{"formula": "amorphous 4:1:1 indium-gallium-zinc oxide", "case": "O atom (bonded to 2 In and 1 Ga at 1.84 to 2.07 Å), melt-quench model no. 2, without defects", "xc": "r²SCAN", "remark": "such values missed their lab check; a learned potential made the glass", "C_Q (e²qQ/h) of ¹⁷O [MHz]": 5.30, "ηQ": 0.05}
{"formula": "amorphous 2:3:1 indium-gallium-zinc oxide", "case": "O atom (bonded to 2 In and 1 Ga at 1.85 to 2.21 Å), melt-quench model no. 1, without defects", "xc": "HSE06 on r2SCAN geometries", "remark": "such values missed their lab check; a learned potential made the glass", "C_Q (e²qQ/h) of ¹⁷O [MHz]": -4.39}
{"formula": "amorphous 1:3:2 indium-gallium-zinc oxide", "case": "O atom (bonded to 2 In and 2 Ga at 1.91 to 2.18 Å), melt-quench model no. 5, without defects", "xc": "HSE06 on r2SCAN geometries", "remark": "such values missed their lab check; a learned potential made the glass", "C_Q (e²qQ/h) of ¹⁷O [MHz]": -0.76}
{"formula": "amorphous indium-gallium oxide (1:5 In:Ga)", "case": "O atom (bonded to 3 Ga at 1.88 to 1.91 Å), melt-quench model no. 2, without defects", "xc": "HSE06 on r2SCAN geometries", "remark": "such values missed their lab check; a learned potential made the glass", "C_Q (e²qQ/h) of ¹⁷O [MHz]": 6.67}
{"formula": "amorphous In-Ga-Zn oxide (In:Ga:Zn = 2:1:1)", "case": "O atom (bonded to 2 In, 1 Ga and 1 Zn; 3.82 Å from the defect) at an O vacancy holding two H (charge 0; as two H on metals; the missing O was bonded to 2 In and 2 Zn; nearest metals Zn at 2.0 Å, In at 2.1 Å, In at 2.2 Å, Zn at 2.5 Å and Zn at 3.4 Å)", "xc": "HSE06 on r2SCAN geometries", "remark": "such values missed their lab check; a learned potential made the glass", "C_Q (e²qQ/h) of ¹⁷O [MHz]": 1.86}
{"formula": "amorphous In-Zn oxide (In:Zn = 1:2)", "case": "O atom (neighbours Zn at 1.96 Å (which has 4 O), In at 2.07 Å (4 O), In at 2.12 Å (6 O), Zn at 2.49 Å (4 O); 2.58 Å from the defect) at interstitial H (charge -1; as H on metal; nearest metals Zn at 1.7 Å, Zn at 1.8 Å, In at 2.1 Å, Zn at 3.1 Å and Zn at 3.7 Å)", "xc": "LAK on r2SCAN geometries", "remark": "such values missed their lab check; a learned potential made the glass; usually not the lowest form at this charge", "C_Q (e²qQ/h) of ¹⁷O [MHz]": 4.54, "ηQ": 0.18}
{"formula": "amorphous 1:3:6 indium-gallium-zinc oxide", "case": "O atom (bonded to 3 Ga at 1.87 to 1.93 Å), melt-quench model no. 2, without defects", "xc": "r²SCAN", "remark": "such values missed their lab check; a learned potential made the glass", "C_Q (e²qQ/h) of ¹⁷O [MHz]": 5.20, "ηQ": 0.72}
{"formula": "amorphous InGaZnO4 (cooled at 3 K/ps)", "case": "O atom (bonded to 1 In, 1 Ga and 1 Zn at 1.91 to 2.13 Å), defect-free, quenched sample 2", "xc": "LAK on r2SCAN geometries", "remark": "such values missed their lab check; a learned potential made the glass; the sign means little, as η is near 1", "C_Q (e²qQ/h) of ¹⁷O [MHz]": -2.81}
{"formula": "amorphous 2:2:1 indium-gallium-zinc oxide", "case": "O atom (bonded to 2 In and 1 Zn; 1.74 Å from the defect) at interstitial H (charge +1; as a hydroxyl; nearest metals Ga at 2.3 Å, Zn at 2.5 Å, Zn at 2.9 Å, In at 3.0 Å and In at 3.1 Å)", "xc": "r²SCAN", "remark": "such values missed their lab check; a learned potential made the glass", "C_Q (e²qQ/h) of ¹⁷O [MHz]": 2.93, "ηQ": 0.18}
{"formula": "Ga2O3 in the amorphous phase", "case": "O atom (bonded to 2 Ga; to 3 Ga without the defect; 3.17 Å from the defect) at an O vacancy (charge 0; the missing O was bonded to 3 Ga; nearest metals Ga at 1.3 Å, Ga at 1.7 Å, Ga at 3.0 Å, Ga at 3.2 Å and Ga at 3.3 Å)", "xc": "r²SCAN", "remark": "such values missed their lab check; a learned potential made the glass; includes a lasting rearrangement of the glass", "C_Q (e²qQ/h) of ¹⁷O [MHz]": -4.80, "ηQ": 0.85}
{"formula": "amorphous gallium-zinc oxide (1:1 Ga:Zn)", "case": "O atom (bonded to 2 Ga and 1 Zn; 3.23 Å from the defect) at an O vacancy (charge 0; the missing O was bonded to 1 Ga and 3 Zn; nearest metals Zn at 1.5 Å, Ga at 1.7 Å, Zn at 1.8 Å, Zn at 2.5 Å and Ga at 3.3 Å)", "xc": "HSE06 on r2SCAN geometries", "remark": "such values missed their lab check; a learned potential made the glass", "C_Q (e²qQ/h) of ¹⁷O [MHz]": 5.41}
{"formula": "amorphous 4:2:3 indium-gallium-zinc oxide", "case": "O atom (bonded to 1 In and 2 Ga; 2.95 Å from the defect) at interstitial H (charge -1; as H on metal; nearest metals In at 2.0 Å, In at 2.0 Å, In at 2.3 Å, Zn at 3.0 Å and Zn at 3.0 Å)", "xc": "LAK on r2SCAN geometries", "remark": "such values missed their lab check; a learned potential made the glass; usually not the lowest form at this charge; includes a lasting rearrangement of the glass", "C_Q (e²qQ/h) of ¹⁷O [MHz]": 4.80}